Calculations on Fm-3m TbAs(100) on Fm-3m ZrN(100) with r²SCAN+rVV10 yield a work of separation of 1.19 J/m², a shortest distance across of 2.84 Å and a contact potential of 1.81 eV. With r²SCAN+rVV10, we obtain for orthorhombic MoO₃(100)/tetragonal Ca₃BN₃(100) a work of separation of 1.26 J/m², a shortest distance across of 1.36 Å and an interface dipole of 4.28 eV. Calculations on β-Ta₂N(112̄1̄)/half-Heusler LiAlSi(110) with r²SCAN+rVV10 (remark: this method failed a lab check: work of separation) yield a work of separation of 2.40 J/m². Calculations on Cu₃Au(111) on top of IrO₂(100) with r²SCAN+rVV10 yield a work of separation of 2.36 J/m², a work of adhesion (at most twice the metal's surface energy) of 2.36 J/m², a contact angle of 63 degrees and a spacing of 1.59 Å.